First-principles data

Calculations on the Al_{Co} defect in a sheet of CoPtSe4 (1 out of 6) with BEEF-vdW yield a density of electronic states g(E) within roughly 0.4 eV on either side of the Fermi level of 0.769 states/eV per atom.
With r2SCAN+D3(BJ), we obtain for the S_{O} defect (3-fold site) in orthorhombic CaCuO2 [Cmcm, #63] (1 out of 16) a density of electronic states g(E) within roughly 0.4 eV on either side of the Fermi level of 0.160 states/eV per atom.
With r2SCAN meta-GGA, we obtain for Ni5PbAs [P4/mmm] a density of electronic states g(E) within roughly 0.4 eV on either side of the Fermi level of 0.541 states/eV per atom.
Calculations on the Pb_{Sn} defect in L12 Ni3Sn (1 out of 8) with LAK yield a density of electronic states g(E) within roughly 0.4 eV on either side of the Fermi level of 0.754 states/eV per atom.
With TM, we obtain for orthorhombic Hf2MoC2N [Imm2, #44] a density of electronic states g(E) within roughly 0.4 eV on either side of the Fermi level of 0.347 states/eV per atom.
With DFT (PBEsol), we obtain for hexagonal La2PdAs2 [P6_3/mmc, #194] a density of electronic states g(E) within roughly 0.4 eV on either side of the Fermi level of 0.266 states/eV per atom.
With r2SCAN+D3(BJ)-ATM, we obtain for tetragonal Hf5Zn [P4/mmm, #123] a density of electronic states g(E) within roughly 0.4 eV on either side of the Fermi level of 1.003 states/eV per atom.
Calculations on the Sb_{P} defect in orthorhombic ScZr2P [Cmcm, #63] (1 out of 6) with r2SCAN meta-GGA yield a density of electronic states g(E) within roughly 0.4 eV on either side of the Fermi level of 0.821 states/eV per atom.